Calculated properties

Within r2SCAN meta-GGA, a neutral Ta-on-Ti antisite in TiTa5Pt2 in P-4m2 (32-atom cell, from the pure elements) is found to have a formation energy of 0.6 eV. Within MACE-MPA-0 (machine-learned potential), the neutral Y(Pt) defect in La2YPt2 intermetallic in P4/mbm, no. 127 (30-atom supercell, elemental reference states) is found to have a formation energy of 3.7 eV. Within PET-OMat-S (machine-learned potential), the neutral Y(i) defect in Be2Y2SiO7 in P-421m, no. 113 (48-atom supercell, elemental reference states) is found to have a formation energy of 7.4 eV. A neutral C interstitial in YPd3Al2 in P63/mmc (36-atom cell, from the pure elements) was studied in r²SCAN+SOC (remark: doubtful: it includes the strain energy of another functional's geometry), where its formation energy equals 1.7 eV. Within HSE06 hybrid DFT, the neutral Vac(In) defect in vanadium indium carbide V3InC2 in P63/mmc, no. 194 (48-atom supercell, elemental reference states) (remark: doubtful: it includes the strain energy of another functional's geometry) is found to have a formation energy of 1.3 eV. Within DFT (PBEsol), the neutral V(Sn) defect (site 2 of 3) in ScRu3Sn2 intermetallic in P-3m1, no. 164 (36-atom supercell, elemental reference states) is found to have a formation energy of 3.7 eV. The neutral Y(i) defect in yttrium oxide Y3O in P6322, no. 182 (Y-rich limit, 24-atom supercell) was studied in r2SCAN meta-GGA, where its formation energy equals 2.5 eV. Within r2SCAN meta-GGA, the neutral Sc(Ir) defect in Sc2IrCo3 intermetallic in R-3m, no. 166 (24-atom supercell, elemental reference states) is found to have a formation energy of 2.6 eV. Within MACE-MPA-0 (machine-learned potential), the neutral Zr(i) defect in Zr2CoAl8 intermetallic in P4/mmm, no. 123 (33-atom supercell, elemental reference states) is found to have a formation energy of 1.7 eV. The neutral V(In) defect in Y6PtIn2 intermetallic in P-62m, no. 189 (27-atom supercell, elemental reference states) was studied in MACE-MPA-0 (machine-learned potential), where its formation energy equals 2.2 eV. A neutral Ni-on-Al antisite (12-fold site) in Ti6Ni7Al16 in Fm-3m (29-atom cell, from the pure elements) was studied in HSE06 hybrid DFT (remark: doubtful: it includes the strain energy of another functional's geometry), where its formation energy equals 0.5 eV. The neutral Pd(Ge) defect in calcium palladium germanide Ca2Pd6Ge3 in P31m, no. 157 (33-atom supercell, elemental reference states) was studied in r2SCAN meta-GGA, where its formation energy equals 1.4 eV. Within DFT-LDA, a neutral In vacancy (site 2 of 3) in In3NAsSb in Cm (36-atom cell, from the pure elements) (remark: doubtful: it includes the strain energy of another functional's geometry) is found to have a formation energy of 2.1 eV. The neutral V(As) defect in IrAsTe in Pmn21, no. 31 (24-atom supercell, elemental reference states) was studied in HSE06 hybrid DFT (remark: doubtful: it includes the strain energy of another functional's geometry), where its formation energy equals 4.0 eV. Within DFT-LDA, a neutral Pd-on-Te antisite (next to 1 Pd, 2 Pt and 1 Se) in PtPdTe2Se2 in Pc (24-atom cell, from the pure elements) (remark: doubtful: it includes the strain energy of another functional's geometry) is found to have a formation energy of 1.5 eV. Within PET-MAD-S 1.6 (machine-learned potential), the neutral V(As) defect (site 4 of 4) in In5AlAs4Sb2 in P1, no. 1 (24-atom supercell, elemental reference states) is found to have a formation energy of 3.0 eV.